DFT results

Formula; Symmetry; Case; Method; Remark; Result
bixbyite In2O3; Ia-3; Ru on In's site, in its lowest form at each charge; DD-r2SCAN; "the supercell may bias an open shell's anisotropy; not checked against measurements"; "strain derivative of the defect formation energy, dE_f/dε, for biaxial tension in the (001) plane, q = +2, E_F at the VBM 48 meV/%; lowest slope of formation energy vs. tensile strain among defect orientations, uniaxial stress along [110], charge +2, Fermi level at the valence band maximum -3 meV/%; formation energy change per unit tensile strain under [110] uniaxial stress, highest value over orientations, q = +2, E_F at the valence band maximum 36 meV/%"
Ti(NH2)F4(ads) → TiF4(ads) + NH2(ads) on mixed-terminated (N/Ti) TiN(100); -; -; harmonic transition-state theory on r2SCAN+rVV10//rev-vdW-DF2; the same calculation in rev-vdW-DF2 missed its lab check on barriers; "base-10 logarithm of the forward reaction rate constant in s⁻¹ at 200 °C -1.4; base-10 logarithm of the forward reaction rate constant in s⁻¹ at 300 °C 1.1; base-10 logarithm of the forward reaction rate constant in s⁻¹ at 400 °C 2.9; log10 of the reverse rate constant in s⁻¹ at 300 °C, per site at unit coverages 5.0"
low-density amorphous structure of InGaZnO4 at 5.24 grams per cubic centimetre; -; "O atom (bonded to 2 Ga and 1 Zn; 3.61 Å from the defect) at an O vacancy (charge 0; the missing O was bonded to 1 Ga and 2 Zn; nearest metals Ga at 1.6 Å, Zn at 1.7 Å, Zn at 2.1 Å, Zn at 2.9 Å and Ga at 3.0 Å)"; HSE06 on r2SCAN geometries; "such values missed their lab check; a learned potential made the glass; includes a lasting rearrangement of the glass"; ¹⁷O QCC (C_Q) -4.23 MHz
β-Si3N4(0001) with surface densities of 6.0 nm⁻² for NH2 and 6.0 nm⁻² for NH; -; band of the symmetric N-H stretch of weakly hydrogen-bonded NH2 bonded to Si (7 modes per cell) at the reacting site before the step N-H* + MoCl5 → N-MoCl4* + HCl, in-plane cell area of 1.5 nm²; GGA-PBEsol; not checked against measurements; infrared band strength per cell for out-of-plane polarisation 15 km/mol